When a neutral vacant O site (Va_O) (site 2 of 3) in GeSi2O6 in C2, #5 (periodic cell with 36 atoms) is calculated with HSE06 hybrid DFT, the computed largest gap near EF is 6.040 eV and the computed energy of the lowest unoccupied state relative to the highest occupied state is 6.040 eV.